Simulation summary

Formula; Symmetry; Theory; Field gradient Vzz (Ru) [×10²¹ V/m²]; Field gradient's asymmetry (Ru); Quadrupole coupling size (Ru) [MHz]; Highest NQR line (Ru) [MHz]
Hf2RuPt; Cmcm, #63; r2SCAN meta-GGA; -5.91; 0.03; 65.8; 19.7